Relaxed structures from a DFT study of the aqueous cleavage of the Si-O bond of Si(OSiH3)(OH)2-OSiH3 (a cluster model of SiO2) by H3PO4; 1 further explicit water

They can include metastable forms and fragments. Learned potentials proposed many of the starting structures.

The reactants' complex (13 H, 9 O, 1 P and 3 Si atoms, singlet), relaxed in B3LYP-D4 in a continuum of water:
26
pbc="F F F"
O -1.216 0.474 -0.902
Si -0.059 -0.691 -0.739
O 1.369 0.041 -0.899
O -0.212 -1.857 -1.842
Si 0.101 -2.549 -3.307
O -0.25 -1.393 0.73
Si -0.517 -2.934 1.318
O -0.804 3.048 -0.331
P 0.399 3.2 0.677
O 1.593 2.416 0.261
O 0.612 4.761 0.77
O -0.099 2.891 2.121
O 0.085 0.459 2.89
H -2.144 0.252 -0.725
H 1.51 0.929 -0.468
H -0.819 -1.985 -4.321
H -0.121 -4.006 -3.175
H 1.506 -2.279 -3.694
H 0.567 -3.832 0.862
H -0.519 -2.826 2.791
H -1.825 -3.428 0.83
H -0.992 2.103 -0.602
H -0.01 1.911 2.421
H 0.902 5.192 -0.053
H 0.97 0.272 3.243
H -0.029 -0.169 2.145

The products' complex (13 H, 9 O, 1 P and 3 Si atoms, singlet), relaxed in B3LYP-D4 in a continuum of water:
26
pbc="F F F"
O 0.388 -2.742 2.222
Si 0.079 -1.462 1.274
O -1.168 -0.55 1.81
O 1.436 -0.615 1.151
Si 2.919 -0.328 0.48
O -0.359 1.795 -1.038
Si 0.402 2.989 -0.162
O -0.101 -2.844 -2.569
P -0.464 -1.673 -1.757
O 0.514 -0.469 -1.996
O -1.935 -1.195 -2.029
O -0.42 -1.977 -0.205
O -2.619 0.61 -0.231
H -0.328 -3.342 2.48
H -3.508 0.976 -0.1
H 2.856 0.923 -0.304
H 3.895 -0.182 1.583
H 3.3 -1.462 -0.393
H -0.503 4.157 -0.02
H 1.609 3.359 -0.93
H 0.781 2.502 1.186
H -1.259 1.494 -0.742
H 0.226 0.436 -1.645
H -1.127 -0.137 2.687
H -2.317 0.246 0.632
H -2.297 -0.511 -1.385

An intermediate (13 H, 9 O, 1 P and 3 Si atoms, singlet), relaxed in B3LYP-D4 in a continuum of water:
26
pbc="F F F"
O 1.543 -1.133 -0.452
Si 0.655 0.294 -0.334
O 0.767 1.238 1.071
O 1.846 1.232 -1.141
Si 1.852 2.057 -2.552
O -0.532 0.621 -1.444
Si -2.096 0.151 -1.672
O 0.487 -2.899 1.103
P -0.697 -1.936 1.505
O -0.724 -1.633 2.973
O -2.038 -2.715 1.183
O -0.607 -0.703 0.609
O -0.098 0.761 3.378
H 2.405 -1.036 -0.882
H 1.402 1.967 0.993
H 1.554 1.181 -3.716
H 3.213 2.624 -2.736
H 0.879 3.181 -2.55
H -2.215 -1.322 -1.786
H -2.532 0.765 -2.95
H -2.979 0.638 -0.585
H 1.087 -2.418 0.453
H 0.255 1.02 2.424
H -2.142 -2.989 0.254
H -0.889 1.299 3.563
H -0.397 -0.244 3.293

An intermediate (13 H, 9 O, 1 P and 3 Si atoms, singlet), relaxed in B3LYP-D4 in a continuum of water:
26
pbc="F F F"
O 1.515 -1.034 -0.383
Si 0.649 0.409 -0.357
O 0.685 1.353 1.026
O 1.839 1.308 -1.184
Si 1.88 2.06 -2.637
O -0.538 0.642 -1.479
Si -2.076 0.117 -1.755
O 0.43 -2.825 1.079
P -0.763 -1.885 1.459
O -0.796 -1.616 2.974
O -2.09 -2.694 1.231
O -0.691 -0.626 0.634
O 0.074 0.648 3.547
H 2.384 -0.973 -0.807
H 1.309 2.091 0.949
H 1.615 1.117 -3.755
H 3.241 2.625 -2.814
H 0.896 3.171 -2.714
H -2.143 -1.363 -1.819
H -2.472 0.67 -3.072
H -3.017 0.615 -0.724
H 1.052 -2.309 0.467
H 0.294 0.995 2.639
H -2.208 -3.062 0.336
H -0.628 1.225 3.889
H -0.44 -0.658 3.271

An intermediate (13 H, 9 O, 1 P and 3 Si atoms, singlet), relaxed in B3LYP-D4 in a continuum of water:
26
pbc="F F F"
O 1.115 -1.503 -0.231
Si 0.192 -0.166 0.07
O 0.464 1.235 -0.786
O -1.145 -0.277 1.026
Si -1.557 0.12 2.576
O -0.957 -0.781 -1.319
Si -2.618 -1.088 -1.143
O 3.543 0.901 0.899
P 2.273 1.483 1.674
O 1.816 2.784 0.889
O 2.544 1.795 3.091
O 1.209 0.399 1.413
O 0.225 -1.335 -3.505
H 1.922 -1.561 0.301
H -0.012 1.363 -1.619
H -3.004 -0.167 2.708
H -0.797 -0.7 3.548
H -1.311 1.558 2.831
H -3.039 -1.499 -2.502
H -3.316 0.149 -0.746
H -2.846 -2.189 -0.189
H 4.354 1.432 0.994
H 1.304 2.522 0.08
H -0.328 -1.177 -4.288
H 0.475 -2.273 -3.557
H -0.507 -1.025 -2.213

An intermediate (13 H, 9 O, 1 P and 3 Si atoms, singlet), relaxed in B3LYP-D4 in a continuum of water:
26
pbc="F F F"
O 1.705 1.235 1.144
Si 0.465 0.301 -0.029
O -0.197 1.791 -0.352
O 1.802 -0.235 -0.809
Si 2.155 -1.222 -2.086
O -0.058 -0.541 1.274
Si -1.205 -1.677 1.617
O -3.146 -0.582 -1.617
P -1.728 -0.191 -2.233
O -1.735 1.381 -2.429
O -0.667 -0.485 -1.148
O -1.572 -0.921 -3.505
O 0.682 1.85 3.455
H 2.554 0.778 1.26
H 0.243 2.579 -0.001
H 3.63 -1.348 -2.13
H 1.672 -0.625 -3.353
H 1.548 -2.56 -1.899
H -1.091 -1.975 3.063
H -0.973 -2.914 0.835
H -2.56 -1.151 1.327
H -3.354 -0.175 -0.757
H -1.226 1.827 -1.696
H 0.43 1.055 3.952
H 1.355 1.465 2.067
H 1.272 2.34 4.049
